| Formula | Space group | Theory | Result |
|---|---|---|---|
| HgCdSeS | R3m, no. 160 | the study of doping limits (r2SCAN+rVV10, against HSE06's band edges) | n-type doping limit (E_CBM − E_F) -0.60 eV; Fermi-level limit for hole doping, measured upward from the top of the valence band -0.29 eV |
| GeSi3 | P-3m1 | the study of doping limits (r2SCAN+rVV10, against HSE06's band edges) | n-type doping limit (E_CBM − E_F) -1.04 eV; Fermi-level limit for hole doping, measured upward from the top of the valence band -1.81 eV |
| Mg2Sn3O8 | P6_3mc, no. 186 | the study of doping limits (r2SCAN, against HSE06's band edges) | n-type doping limit (E_CBM − E_F) -0.27 eV; Fermi-level limit for hole doping, measured upward from the top of the valence band 2.08 eV; lower of the n-type and p-type doping limits -0.27 eV |
| Nd2ZnO4 | P4_2/ncm, no. 138 | the study of doping limits (r2SCAN, against HSE06's band edges) | n-type doping limit (E_CBM − E_F) 1.47 eV |
| MgHgTe2 | R3m | the study of doping limits (r2SCAN+rVV10, against HSE06's band edges) | n-type doping limit (E_CBM − E_F) -0.29 eV; Fermi-level limit for hole doping, measured upward from the top of the valence band 0.04 eV |
| GeSi7 | P-43m | the study of doping limits (r2SCAN, against HSE06's band edges) | n-type doping limit (E_CBM − E_F) -1.38 eV; Fermi-level limit for hole doping, measured upward from the top of the valence band -1.45 eV; lower of the n-type and p-type doping limits -1.45 eV |
| Sb2S3 (antimony sulfide) | R-3m, no. 166 | the study of doping limits (r2SCAN+rVV10, against HSE06's band edges) | n-type doping limit (E_CBM − E_F) 0.49 eV |
| AgAlO2 | P63/mmc | the study of doping limits (r2SCAN, against HSE06's band edges) | n-type doping limit (E_CBM − E_F) 0.55 eV; Fermi-level limit for hole doping, measured upward from the top of the valence band -0.61 eV |
| Mg3Al14O24 | Cm, no. 8 | the study of doping limits (r2SCAN, against HSE06's band edges) | n-type doping limit (E_CBM − E_F) 1.40 eV; Fermi-level limit for hole doping, measured upward from the top of the valence band 2.47 eV |
| Hf2GeSeS4 | P3m1, no. 156 | the study of doping limits (r2SCAN+rVV10, against HSE06's band edges) | n-type doping limit (E_CBM − E_F) -0.42 eV |